Compound  Space group  Theory  Result
triclinic calcium niobium fluoride CaNbF6  #2  r2SCAN meta-GGA  ⟨μ_spin(Nb)⟩ including induced moments 1 Bohr magnetons
double perovskite TaFeCa2O6  -  r²SCAN+U  ⟨μ_spin(Fe)⟩ including induced moments 5 Bohr magnetons
CrSbO5  C2/c  r²SCAN+U  ⟨μ_spin(Cr)⟩ including induced moments 1 Bohr magnetons
KCuBr2F  P21/m  r²SCAN+U+rVV10  ⟨μ_spin(Cu)⟩ including induced moments 1 Bohr magnetons
tetragonal lanthanum iron rhodium germanide LaFeRhGe2  #119  r2SCAN meta-GGA  ⟨μ_spin(Fe)⟩ including induced moments 3.14 Bohr magnetons
HfGeVO6  P42nm  r²SCAN+U  ⟨μ_spin(V)⟩ including induced moments 1 Bohr magnetons
LaVO3  Imma  r2SCAN meta-GGA  ⟨μ_spin(V)⟩ including induced moments 1.95 Bohr magnetons
rhombohedral aluminum vanadium fluoride AlVF6  #148  r²SCAN+U  ⟨μ_spin(V)⟩ including induced moments 2 Bohr magnetons
monoclinic lithium aluminum chromium oxide Li3Al2CrO6  #12  r²SCAN+U  ⟨μ_spin(Cr)⟩ including induced moments 3 Bohr magnetons
orthorhombic manganese telluride MnTe  #62  r2SCAN meta-GGA  ⟨μ_spin(Mn)⟩ including induced moments 4.75 Bohr magnetons
K2OsF6  P-3m1  r2SCAN meta-GGA  ⟨μ_spin(Os)⟩ including induced moments 2 Bohr magnetons
hexagonal tungsten cobalt silicide W2Co3Si  #194  r2SCAN meta-GGA  ⟨μ_spin(Co)⟩ including induced moments 0.26 Bohr magnetons
orthorhombic gallium vanadium oxide GaVO3  #62  r²SCAN+U  ⟨μ_spin(V)⟩ including induced moments 2 Bohr magnetons
tetragonal titanium niobium gold nitride Ti2NbAuN  #123  r2SCAN meta-GGA  ⟨μ_spin(Ti)⟩ including induced moments 0.91 Bohr magnetons
orthorhombic EuSbO2I  #63  r²SCAN+U  ⟨μ_spin(Eu)⟩ including induced moments 6.98 Bohr magnetons
tetragonal RuZnLaBaO6  #82  r2SCAN meta-GGA  ⟨μ_spin(Ru)⟩ including induced moments 3 Bohr magnetons
MoCrNi2  P4/mmm  r2SCAN meta-GGA  ⟨μ_spin(Cr)⟩ including induced moments 1.61 Bohr magnetons
orthorhombic chromium niobium oxide CrNbO4  #60  r2SCAN meta-GGA  ⟨μ_spin(Cr)⟩ including induced moments 2.94 Bohr magnetons
monoclinic copper manganese oxide Cu3MnO6  #14  r²SCAN+U  ⟨μ_spin(Mn)⟩ including induced moments 3 Bohr magnetons
cubic barium manganese titanium oxide Ba2MnTiO6  #225  r²SCAN+U  ⟨μ_spin(Mn)⟩ including induced moments 3 Bohr magnetons
orthorhombic titanium telluride TiTe  #62  r2SCAN meta-GGA  ⟨μ_spin(Ti)⟩ including induced moments 1.29 Bohr magnetons
ZnCoF4  C2/c  r²SCAN+U  ⟨μ_spin(Co)⟩ including induced moments 3 Bohr magnetons
triclinic magnesium indium tungsten oxide Mg2InWO6  #1  r²SCAN+U  ⟨μ_spin(W)⟩ including induced moments 1 Bohr magnetons
monoclinic sodium manganese indium bromide NaMnInBr4  #11  r²SCAN+U+rVV10  ⟨μ_spin(Mn)⟩ including induced moments 5 Bohr magnetons
rhombohedral barium calcium bismuth oxide Ba2CaBiO6  #148  r2SCAN meta-GGA  ⟨μ_spin(O)⟩ including induced moments 0.17 Bohr magnetons
MnInCl6  C2  r²SCAN+U+rVV10  ⟨μ_spin(Mn)⟩ including induced moments 4 Bohr magnetons
Rb2HgPdF6  Fm-3m  r2SCAN meta-GGA  ⟨μ_spin(Pd)⟩ including induced moments 2 Bohr magnetons
rhombohedral titanium vanadium oxide TiVO3  #148  r2SCAN meta-GGA  ⟨μ_spin(V)⟩ including induced moments 2.54 Bohr magnetons
orthorhombic CoSrO2Br  #63  r2SCAN meta-GGA  ⟨μ_spin(Co)⟩ including induced moments 1.91 Bohr magnetons
Co(H3PO4)2(H2PO4)2  P-1  r²SCAN+U+rVV10  ⟨μ_spin(Co)⟩ including induced moments 3 Bohr magnetons
α-Cu2P2O7  -  r2SCAN meta-GGA  ⟨μ_spin(Cu)⟩ including induced moments 1 Bohr magnetons
tetragonal EuLi2GeS4  #121  r²SCAN+U  ⟨μ_spin(Eu)⟩ including induced moments 6.99 Bohr magnetons